r²SCAN gives orthorhombic Nb<sub>12</sub>Al<sub>3</sub>Sn (space group No. 47) a unscreened plasma energy of free electrons of 3.10 eV, a least unscreened plasma energy over polarisations of 3.02 eV, a lowest plasmon of 18.98 eV, a plasmonic quality −ε1/ε2 at 633 nm of 0.01, a sunlight absorbed by an opaque piece of 37 % and a daylight through a 10 nm film of 18 %.
r²SCAN gives rhombohedral Ni<sub>2</sub>AuSn<sub>2</sub>Sb<sub>2</sub> (space group No. 166) a unscreened plasma energy of free electrons of 5.69 eV, a least unscreened plasma energy over polarisations of 4.86 eV, a lowest plasmon of 15.01 eV, a plasmonic quality −ε1/ε2 at 633 nm of 0.22, a sunlight absorbed by an opaque piece of 34 % and a daylight through a 10 nm film of 16 %.
r²SCAN predicts that rhombohedral ordered Ta<sub>1.5</sub>Nb<sub>1.5</sub>Rh (space group No. 155) has a unscreened plasma energy of free electrons of 3.72 eV, a lowest plasmon of 22.53 eV, a plasmonic quality −ε1/ε2 at 633 nm of 0.13, a sunlight absorbed by an opaque piece of 33 %, a daylight through a 10 nm film of 10 % and a width of hyperbolic range of 0.00 eV.
r²SCAN predicts that hexagonal Zr<sub>4</sub>SiC<sub>2</sub>S (space group No. 187) has a unscreened plasma energy of free electrons of 3.53 eV, a least unscreened plasma energy over polarisations of 2.51 eV, a lowest plasmon of 19.13 eV, a plasmonic quality −ε1/ε2 at 633 nm of 0.21, a sunlight absorbed by an opaque piece of 46 % and a daylight through a 10 nm film of 32 %.